DFT-r2SCAN gives CaAs2Se4 (No. 5) a formation enthalpy of -0.70 eV/atom. DFT-r2SCAN predicts that LaYIn4 (No. 191) has a formation enthalpy of -0.60 eV/atom. r2SCAN+rVV10 predicts that As2TeS2 (No. 62) has a formation enthalpy of -0.04 eV/atom. DFT-r2SCAN gives PdSnGe (Cmce) a formation enthalpy of -0.20 eV/atom. DFT-r2SCAN predicts that YCo3Cu2 (No. 191) has a formation enthalpy of -0.09 eV/atom. r2SCAN+rVV10 predicts that Mo5P3 (No. 62) has a formation enthalpy of -0.42 eV/atom. DFT-r2SCAN predicts that HfAl3Si (No. 63) has a formation enthalpy of -0.29 eV/atom. r2SCAN+rVV10 predicts that AgGaNb2S5 (No. 5) has a formation enthalpy of -0.93 eV/atom. DFT-r2SCAN gives Ti8Co2CuC8 (No. 67) a formation enthalpy of -0.76 eV/atom. DFT-r2SCAN predicts that Sr7LaTi6V2N16 (No. 99) has a formation enthalpy of -1.53 eV/atom. DFT-r2SCAN gives KTiO2 (R-3m) a formation enthalpy of -2.59 eV/atom. r2SCAN+U gives VO2(R) a formation enthalpy of -2.46 eV/atom. When it is measured, the formation enthalpy is -713 kJ/mol (tetragonal). DFT-r2SCAN gives Sr3TaO5 (No. 176) a formation enthalpy of -3.06 eV/atom. DFT-HSE06 gives Cs2MgGe4 (No. 44) a formation enthalpy of -0.15 eV/atom. r2SCAN+rVV10 predicts that Rh2Al2Bi (No. 139) has a formation enthalpy of -0.71 eV/atom. r2SCAN+U gives CoFe3In4O12 (No. 11) a formation enthalpy of -1.73 eV/atom.